Calculated properties

Crystal, Symmetry, System, Functional, Result
Hf3 N6 W1, "I212121, #24", no spin, r²SCAN, energy of formation -1.45 eV per atom
Cu2Pd3Se4, P21, -, r²SCAN, calculated band gap 0.00 eV